First-principles data

With r2SCAN, we obtain for a Ga atom (bonded to 4 O; 3.60 Å from the defect) at an O vacancy (charge +2; the missing O was bonded to 2 In and 2 Zn; nearest metals In at 2.0 Å, Zn at 2.5 Å, In at 2.6 Å, Zn at 3.1 Å and Zn at 3.3 Å) in amorphous InGaZnO4 of low density (5.53 g/cm³) (remark: not checked against measurements; a learned potential made the glass; includes a lasting rearrangement of the glass; without the cell's charged background, about 0.2 eV higher per unit of positive charge; with the core hole its sign may differ) a Ga 1s BE shift (initial state only) vs. mean Ga BE of the defect-free film of 0.14 eV and a Ga 1s binding energy shift without final-state effects, relative to the same atom in the absence of the defect of 0.34 eV.